Computed values

a collision-limit estimate on r²SCAN-D4//PBE0-D3(BJ) gives the gas-phase reaction Al2Me6 → 2 AlMe3 (remark: not checked against measurements) a log10 of the upper-bound first-order rate constant (s⁻¹) in the high-pressure limit at 200 °C of 8.9, a log10 of the upper-bound first-order rate constant (s⁻¹) in the high-pressure limit at 300 °C of 10.6 and a log10 of the upper-bound first-order rate constant (s⁻¹) in the high-pressure limit at 400 °C of 11.7.
a collision-limit estimate on r²SCAN-D4//PBE0-D3(BJ) gives the gas-phase reaction TeHPh → TeH + Ph (remark: not checked against measurements; spin-orbit coupling is treated only roughly) a log10 of the upper-bound first-order rate constant (s⁻¹) in the high-pressure limit at 200 °C of -9.2, a log10 of the upper-bound first-order rate constant (s⁻¹) in the high-pressure limit at 300 °C of -4.6 and a log10 of the upper-bound first-order rate constant (s⁻¹) in the high-pressure limit at 400 °C of -1.4.
a collision-limit estimate on r²SCAN-D4//PBE0-D3(BJ) gives the gas-phase reaction HfF4(NHMe2) → HfF4 + HNMe2 (remark: not checked against measurements) a log10 of the upper-bound first-order rate constant (s⁻¹) in the high-pressure limit at 200 °C of 5.6, a log10 of the upper-bound first-order rate constant (s⁻¹) in the high-pressure limit at 300 °C of 7.7 and a log10 of the upper-bound first-order rate constant (s⁻¹) in the high-pressure limit at 400 °C of 9.2.
a collision-limit estimate on ωB97M-V//PBE0-D3(BJ) predicts that the gas-phase reaction As(nPr)Cl2 → AsCl2 + nPr (remark: not checked against measurements) has a log10 of the upper-bound first-order rate constant (s⁻¹) in the high-pressure limit at 200 °C of -8.0, a log10 of the upper-bound first-order rate constant (s⁻¹) in the high-pressure limit at 300 °C of -3.1 and a log10 of the upper-bound first-order rate constant (s⁻¹) in the high-pressure limit at 400 °C of 0.4.
a collision-limit estimate on ωB97M-V//PBE0-D3(BJ) predicts that the gas-phase reaction GeCl3(OiPr) → GeCl3 + OiPr (remark: not checked against measurements) has a log10 of the upper-bound first-order rate constant (s⁻¹) in the high-pressure limit at 200 °C of -19.9, a log10 of the upper-bound first-order rate constant (s⁻¹) in the high-pressure limit at 300 °C of -12.9 and a log10 of the upper-bound first-order rate constant (s⁻¹) in the high-pressure limit at 400 °C of -8.0.
a collision-limit estimate on ωB97M-V//PBE0-D3(BJ) predicts that the gas-phase reaction Cr(tfac)3 → Cr(tfac)2 + tfac (tfac: trifluoroacetylacetonato) (remark: not checked against measurements) has a log10 of the upper-bound first-order rate constant (s⁻¹) in the high-pressure limit at 200 °C of -14.1, a log10 of the upper-bound first-order rate constant (s⁻¹) in the high-pressure limit at 300 °C of -7.9 and a log10 of the upper-bound first-order rate constant (s⁻¹) in the high-pressure limit at 400 °C of -3.5.
a collision-limit estimate on ωB97M(2)//PBE0-D3(BJ) predicts that the gas-phase reaction GeMe3(SiH3) → GeMe3 + SiH3 (remark: not checked against measurements) has a log10 of the upper-bound first-order rate constant (s⁻¹) in the high-pressure limit at 200 °C of -15.9, a log10 of the upper-bound first-order rate constant (s⁻¹) in the high-pressure limit at 300 °C of -9.9 and a log10 of the upper-bound first-order rate constant (s⁻¹) in the high-pressure limit at 400 °C of -5.8.
a collision-limit estimate on PBE0-D3(BJ) gives the gas-phase reaction GaBr2 → GaBr + Br (remark: not checked against measurements) a log10 of the upper-bound first-order rate constant (s⁻¹) in the high-pressure limit at 200 °C of -2.5, a log10 of the upper-bound first-order rate constant (s⁻¹) in the high-pressure limit at 300 °C of 0.6 and a log10 of the upper-bound first-order rate constant (s⁻¹) in the high-pressure limit at 400 °C of 2.8.
a collision-limit estimate on ωB97M(2)//PBE0-D3(BJ) predicts that the gas-phase reaction Ir(C5Me5)(C2H4)2 → Ir(C5Me5)(C2H4) + C2H4 (remark: not checked against measurements) has a log10 of the upper-bound first-order rate constant (s⁻¹) in the high-pressure limit at 200 °C of -4.0, a log10 of the upper-bound first-order rate constant (s⁻¹) in the high-pressure limit at 300 °C of 0.0 and a log10 of the upper-bound first-order rate constant (s⁻¹) in the high-pressure limit at 400 °C of 2.7.
a collision-limit estimate on PBE0-D3(BJ) predicts that the gas-phase reaction TePhCl → TeCl + Ph (remark: not checked against measurements; spin-orbit coupling is treated only roughly) has a log10 of the upper-bound first-order rate constant (s⁻¹) in the high-pressure limit at 200 °C of -10.5, a log10 of the upper-bound first-order rate constant (s⁻¹) in the high-pressure limit at 300 °C of -5.5 and a log10 of the upper-bound first-order rate constant (s⁻¹) in the high-pressure limit at 400 °C of -2.0.
a collision-limit estimate on r²SCAN-D4//PBE0-D3(BJ) gives the gas-phase reaction Ru(hfac)2(CO)2 → Ru(hfac)2(CO) + CO (hfac: hexafluoroacetylacetonato) (remark: not checked against measurements) a log10 of the upper-bound first-order rate constant (s⁻¹) in the high-pressure limit at 200 °C of -4.3, a log10 of the upper-bound first-order rate constant (s⁻¹) in the high-pressure limit at 300 °C of -0.4 and a log10 of the upper-bound first-order rate constant (s⁻¹) in the high-pressure limit at 400 °C of 2.3.
a collision-limit estimate on ωB97M-V//PBE0-D3(BJ) predicts that the gas-phase reaction NbCl4(NEt2) → NbCl4 + NEt2 (remark: not checked against measurements; unsure, as CCSD(T) disagrees) has a log10 of the upper-bound first-order rate constant (s⁻¹) in the high-pressure limit at 200 °C of -5.5, a log10 of the upper-bound first-order rate constant (s⁻¹) in the high-pressure limit at 300 °C of -1.1 and a log10 of the upper-bound first-order rate constant (s⁻¹) in the high-pressure limit at 400 °C of 2.0.
a collision-limit estimate on r²SCAN-D4//PBE0-D3(BJ) predicts that the gas-phase reaction In(NMe2)(OiPr)2 → In(OiPr)2 + NMe2 (remark: not checked against measurements) has a log10 of the upper-bound first-order rate constant (s⁻¹) in the high-pressure limit at 200 °C of -1.4, a log10 of the upper-bound first-order rate constant (s⁻¹) in the high-pressure limit at 300 °C of 2.2 and a log10 of the upper-bound first-order rate constant (s⁻¹) in the high-pressure limit at 400 °C of 4.7.
a collision-limit estimate on ωB97M-V//PBE0-D3(BJ) gives the gas-phase reaction TePh2 → TePh + Ph (remark: not checked against measurements) a log10 of the upper-bound first-order rate constant (s⁻¹) in the high-pressure limit at 200 °C of -10.0, a log10 of the upper-bound first-order rate constant (s⁻¹) in the high-pressure limit at 300 °C of -4.9 and a log10 of the upper-bound first-order rate constant (s⁻¹) in the high-pressure limit at 400 °C of -1.3.
a collision-limit estimate on PBE0-D3(BJ) gives the gas-phase reaction Cd(NMe2) → Cd + NMe2 (remark: not checked against measurements; at the collision or kT/h limit) a log10 of the upper-bound first-order rate constant (s⁻¹) in the high-pressure limit at 200 °C of 13.0 and a log10 of the upper-bound first-order rate constant (s⁻¹) in the high-pressure limit at 300 °C of 13.1.
a collision-limit estimate on CCSD(T)//PBE0-D3(BJ) gives the gas-phase reaction AuCl(NH3) → AuCl + NH3 (remark: not checked against measurements) a log10 of the upper-bound first-order rate constant (s⁻¹) in the high-pressure limit at 200 °C of -3.7, a log10 of the upper-bound first-order rate constant (s⁻¹) in the high-pressure limit at 300 °C of 0.0 and a log10 of the upper-bound first-order rate constant (s⁻¹) in the high-pressure limit at 400 °C of 2.6.